Calculated properties

compound  space group  system  method  remark  result
Cs2TiClBr5  I4mm  on the lattice of Cs2HfClBr5  HSE06  -  computed min. direct gap 2.877 eV
K2MgI4  Cmmm  -  r²SCAN0  -  computed min. direct gap 5.295 eV
CsCl-type AgLi  -  on the lattice of AgZn  MACE-MPA-0 (machine-learned potential)  without LO-TO splitting  highest optical phonon frequency at Γ 298 cm^-1
In4Ga2N3As3  P3m1  +0.75% biaxial strain in the (0001) plane  PBEsol  -  density of states within about 0.4 eV of the Fermi energy 0.152 states/eV per atom; E_strain 0.830 meV atom⁻¹; direction-averaged in-plane stress σ_ip (positive for tension) 1.070 GPa